Compound; Case; Theory; Result
initial complex formed between Mo(OH)2F4 and H2O in the gas phase before protolytic cleavage to Mo(OH)3F3 and HF; singlet; ωB97X-D3(BJ); "length of the Mo–F bond that is cleaved in the reaction 1.90 Å; Mayer bond order of the Mo–F bond broken in the reaction 0.77; length of the H–O bond that is cleaved in the reaction 0.97 Å; Mayer bond order of the H–O bond broken in the reaction 0.96; d(Mo–O) for the bond formed by the reaction 3.70 Å; Mayer bond order of the Mo–O bond formed in the reaction 0.02"
MoF6 + HBr → MoBrF5 + HF (gas-phase protonolysis); -; ωB97X-D3(BJ); "distance between the Mo and F atoms of the reacting bond in the first reactant 1.82 Å; Mayer bond order of the first reactant's reacting molybdenum–fluorine bond 0.97; Hirshfeld atomic charge on molybdenum in reactant 1 1.15 e; H–Br interatomic distance for the bond undergoing reaction in the second reactant 1.42 Å; H-Br Mayer BO (reacting bond, reactant 2) 0.99"